DFT results

Formula	Method	Remark	GB energy [J m⁻²]	Interfacial excess volume per unit area [angstrom]
Σ = 3 [11̄0] (771)//(113) asymmetrical tilt boundary in NaCl-type MgO	DFT (r2SCAN)	not checked against measurements	1.913	0.42